Calculations on tetragonal NbCoAl2 in No. 123 (spins ferromagnetic) with PBE yield a density of electronic states g(E) within roughly 0.4 eV on either side of the Fermi level of 0.746 states/eV per atom, a spin polarization near the Fermi level of -21.76 % and a maximum spin magnetic moment on a single atom of 0.817 Bohr magnetons. With PBEsol, we obtain for orthorhombic W3Mo2Si10 in No. 69 (+1.5% uniaxial strain along [100]) a density of electronic states g(E) within roughly 0.4 eV on either side of the Fermi level of 0.122 states/eV per atom, an elastic strain energy of 4.072 meV atom⁻¹ and a σ (uniaxial, tension positive) of 6.606 GPa.